Simulation summary

Calculations on AlB2-type YB2 (11-20) (8.2 Å film) with GGA-PBEsol yield a surface energy σ of 2.29 J/m².
With PBE+D3(BJ), we obtain for an atomically thin sheet of ReMo4S10 (space group Cm) (2 layers) a vacuum work function of 4.23 eV.
With GGA-PBEsol, we obtain for the point defect W_Ta in ordered Nb0.5Ta0.5Si (space group Pmm2) (1 in 8) a substitution energy of 0.62 eV.
With GGA-PBEsol, we obtain for the (001) surface of HfZrO4 (space group P21/c) (8.0 Å film) an IP of 6.39 eV.